First-principles data

Compound	System	Method	Remark	EB(Y 3d5/2) − EB(substrate Y 3d5/2) [eV]
bare bixbyite Y2O3(111)	surface Y atom (bonded to 5 O, and to O of the adsorbate; 1.0 Å below the adsorbate-free surface's top heavy atom; one of 3 alike) beside reacted HCOOH (split into CHO2 (on Y) and H (on O)), coverage 0.52 per nm²	PBEsol ΔSCF on r2SCAN+rVV10 geometries	its lab check passed, but had no case like this; other products may be lower; less sure for a transition metal in a compound	0.30